Computed values

1. NbTaO5 (#6), under biaxial strain of +1.2% in the (010) plane: GGA-PBE (remark: doubtful) effective mass of electrons 0.78 m_e
2. GaAlN2 (P3m1), -3% biaxial strain in the (0001) plane: GGA-PBE effective mass of electrons 0.25 m_e
3. ilmenite NbNaO3: GGA-PBE (remark: doubtful) effective mass of electrons 2.26 m_e
4. Pb2SO5 (#12): r²SCAN effective mass of electrons 0.59 m_e
5. AlBN2 (#115), (110)-plane biaxial strain: +2%, cell clamped out of plane: GGA-PBE effective mass of electrons 0.43 m_e
6. Pt3CaSrO8 (#160): DFT-LDA effective mass of electrons 1.38 m_e
7. K2TaNbO6 (Pm): GGA-PBEsol effective mass of electrons 0.45 m_e
8. brownmillerite-type In2Sr2O5, ε_[100] = +0.8%, uniaxial: r²SCAN effective mass of electrons 0.32 m_e
9. Pb2CuTeO6 (I4/m), +1% biaxial strain in the (001) plane: PBE+U effective mass of electrons 1.55 m_e
10. Pb2SSe, 2D form, isotropic in-plane strain of +1%: LDA (VWN) (remark: doubtful) effective mass of electrons 0.14 m_e
11. MoAl6O12 (#148), +3.38% shear deformation between [11-20] and [1-100]: DFT-LDA (remark: doubtful: the result may have an error that comes from the set-up or the analysis) effective mass of electrons 4.36 m_e
12. ScInSi2O7 (#5): GGA-PBEsol effective mass of electrons 0.52 m_e
13. MgZrO3 (Cm): GGA-PBE (remark: doubtful) effective mass of electrons 1.46 m_e
14. zinc-blende CdTe (F-43m), -1.2% uniaxial strain along [110]: GGA-PBE effective mass of electrons 0.06 m_e [lab value: unstrained CdTe (zincblende, F-43m): electron mass 0.1 m_e]
15. MoWTe4 (#164), (0001)-plane biaxial strain: +1.6%, cell clamped out of plane: GLLB-SC effective mass of electrons 0.77 m_e
16. CuAu-ordered GaAlAs2 (P-4m2), -0.5% biaxial strain in the (001) plane: PBEsol+D3 effective mass of electrons 0.06 m_e
17. NaMgBO3 (C2/c): r2SCAN+rVV10 effective mass of electrons 0.47 m_e
18. Pb3In2O5F2 (I4/mmm): GGA-PBE effective mass of electrons 0.49 m_e
19. ZrLi2TeO6 (#146), under biaxial strain of -0.8% in the (0001) plane: GGA-PBE effective mass of electrons 0.79 m_e
20. antifluorite K2Se: r²SCAN effective mass of electrons 0.34 m_e
21. CSi3O8 (#143): revPBE effective mass of electrons 0.58 m_e
22. smithsonite (ZnCO3) (R-3c): DFT-LDA effective mass of electrons 0.69 m_e
23. AlGa3P4 (#8), under biaxial strain of +2% in the (010) plane: r²SCAN (remark: doubtful) effective mass of electrons 0.35 m_e
24. Zn3Sb2S2Cl8 (C2/m): GLLB-SC effective mass of electrons 0.86 m_e